First-principles data

crystal & symmetry & method & V/N [Å^3/atom] \\
\hline
Ti4V3 & R-3m & GGA-PBEsol & 14.9 \\
hexagonal perovskite Ir$_2$NiBa$_3$O$_9$ & - & r²SCAN & 13.6 \\
Na3Se2S & P-62m & r²SCAN+rVV10 & 24.2 \\
TiSn9O20 & C2/m & r²SCAN & 11.9 \\